Calculated properties

[DFT-r2SCAN] BaCuGe2 (R-3m), in the unit cell of BaPdGe2: mean Fermi velocity = 5.734 10⁵ m/s, Drude plasma energy (mean over directions) = 4.167 eV, Drude plasma energy (in the basal plane) = 4.585 eV, Drude plasma energy (along c) = 3.169 eV, resistivity times mean free path, ρλ (mean over directions) = 17.24 10⁻¹⁶ Ω m², resistivity times mean free path, ρλ (in the basal plane) = 14.65 10⁻¹⁶ Ω m²